With r2SCAN+rVV10, we obtain for the band of the As-H stretch of AsH2 bonded to Si (the lower in wavenumber of 2 such; one mode per cell) at the reacting site after the step AsH3(g) → AsH2* + H* (at the two atoms of one dimer (bare Si and bare Ge)) on clean Si(001)-2×1 (2.4 nm² cell) (remark: not checked against measurements; this method's intensities are noisy on Si and Ge, and weak ones by twofold or more; the product may have lower forms) an infrared intensity (per cell, field normal to the surface) of 0.7 km/mol.
With PBEsol, we obtain for the band of the O-H stretch of hydrogen-bonded OH bonded to Si (the highest in wavenumber of 3 such; one mode per cell) at the reacting site after the step O-H* + SiMe3(NMe2) → O-SiMe2(NMe2)* + CH4 on amorphous SiO2 with 4.1 OH per nm² (1.5 nm² cell) (remark: not checked against measurements; one small patch, and a learned potential made the glass; the product may have lower forms; rough, from few k-points) an infrared intensity (per cell, summed over both in-plane directions) of 1500 km/mol.
With PBEsol, we obtain for the band of the bend of OH bonded to two Al (the 2nd highest in wavenumber of 3 such; one mode per cell) at the reacting site before the step O-H* + MoOCl4 → O-MoOCl3* + HCl on hydroxyl-covered (0001) face of alpha-Al2O3 with 15.3 bridged OH groups/nm² (1.4 nm² cell) (remark: not checked against measurements; less sure, as it couples to atoms that were held) an infrared intensity (per cell, field normal to the surface) of 0.1 km/mol.
With rev-vdW-DF2, we obtain for the band of the umbrella of CH3 bonded to N (3 modes per cell) at the reacting site after the step N-H* + Hf(NEtMe)4 → N-Hf(NEtMe)3* + HNEtMe on (10-10) face of AlN whose topmost Al atoms each carry one NH2 and whose topmost N atoms each carry one H (0.9 nm² cell) (remark: not checked against measurements; the product may have lower forms) an infrared intensity (per cell, field normal to the surface) of 0.1 km/mol.
With rev-vdW-DF2, we obtain for the band of the bend of SiH bonded to three C (mixed with the motion of the slab's own bonds; skeletal bend at C bonded to four Si; the 3rd highest in wavenumber of 3 such; one mode per cell) at the reacting site after the step SiH4(g) → SiH3* + H* (at two bonded surface atoms (bare Si and bare C)) on otherwise H-saturated 4H-SiC(11-20) surface (1.1 nm² cell) (remark: not checked against measurements; the product may have lower forms; less sure, as it couples to atoms that were held) an infrared intensity (per cell, field normal to the surface) of 0.6 km/mol.
With rev-vdW-DF2, we obtain for the band of the torsion of NH2 bonded to Ga (mixed with the Ga-N stretch of NH2 bonded to Ga; the 2nd highest in wavenumber of 4 such; 2 modes per cell) on GaN(0001) covered by 3/4 ML NH2 + 1/4 ML NH3 at Ga atop sites (1.0 nm² cell) (remark: not checked against measurements; the slab has an unscreened polarization field) an infrared intensity (per cell, field normal to the surface) of 0.1 km/mol.
Calculations on the band of the Ge-S stretch of SH bonded to Ge (mixed with the motion of the slab's own bonds; 4 modes per cell) on Ge(100)-2×1 saturated with one SH and one H per dimer (SH groups aligned on one side of the row) (1.3 nm² cell) with r2SCAN+rVV10 (remark: not checked against measurements; this method's intensities are noisy on Si and Ge, and weak ones by twofold or more) yield an infrared intensity (per cell, field normal to the surface) of 21 km/mol.
With PBEsol, we obtain for the band of the scissor of NH2 bonded to N (mixed with the wag of NH2 bonded to N; one mode per cell) at the reacting site after the step N-MoF5* + N2H4 → N-MoF4(NHNH2)* + HF (earlier: MoF6 binds at N-H and loses F as HF; one surface proton had also moved) on β-Si3N4(0001) surface terminated with 6.0 NH2 and 6.0 NH per nm² (1.5 nm² cell) (remark: not checked against measurements; the product may have lower forms) an infrared intensity (per cell, field normal to the surface) of 16 km/mol.
Calculations on the band of the scissor of NH2 bonded to two Hf (4 modes per cell) on aminated monoclinic HfO2(001), with 3.8 bridging NH2 and 3.8 bridging OH per nm² (1.1 nm² cell) with PBEsol (remark: not checked against measurements) yield an infrared intensity (per cell, field normal to the surface) of 91 km/mol.
Calculations on the band of the umbrella of CH3 bonded to Si (3 modes per cell) at the reacting site after the step O-H* + SiMe3(NMe2) → O-SiMe3* + HNMe2 on hydroxylated w-ZnO(0001) with a bridging OH density of 5.6 nm⁻² (1.1 nm² cell) with PBEsol (remark: not checked against measurements; the slab has an unscreened polarization field; the product may have lower forms) yield an infrared intensity (per cell, field normal to the surface) of 21 km/mol.